| Formula | Symmetry | Case | Functional | Remark | Result |
|---|---|---|---|---|---|
| tetragonal CaLa2Cu2O6 | I4/mmm, #139 | (101) face, 7.4 Å thick film | DFT-PBEsol | - | N(E) within ~0.2 eV of EF 0.439 states/eV per atom |
| hexagonal FeGa2Al6 | P-62m, #189 | (10-10) face, 18.2 Å thick film | DFT (LDA) | - | N(E) within ~0.2 eV of EF 0.350 states/eV per atom; spin polarization around the Fermi energy 3.89 %; maximum spin magnetic moment on a single atom 0.470 μB |
| tetragonal RhNi4Al5 | P4/mmm, #123 | (101) face, 8.5 Å thick film | DFT-PBEsol | - | N(E) within ~0.2 eV of EF 0.488 states/eV per atom |
| trigonal V4Au2CN | P-3m1, #164 | - | hybrid DFT (HSE06) | - | N(E) within ~0.2 eV of EF 0.466 states/eV per atom |
| tetragonal LaCuIn3 | I4mm, #107 | (100) face, 4.5 Å thick film | GAM | doubtful | N(E) within ~0.2 eV of EF 0.869 states/eV per atom |
| tetragonal Zr4NbZn5 | P4/mmm, #123 | - | DFT-PBEsol | - | N(E) within ~0.2 eV of EF 0.558 states/eV per atom |
| tetragonal RuIr2NiAl4 | P4mm, #99 | (110) face, 10.5 Å thick film | optB86b-vdW | - | N(E) within ~0.2 eV of EF 0.423 states/eV per atom |
| Sr2MgZn | - | (110) film, thickness ≈ 8 Å | PBEsol+D3(BJ) | doubtful | N(E) within ~0.2 eV of EF 1.155 states/eV per atom |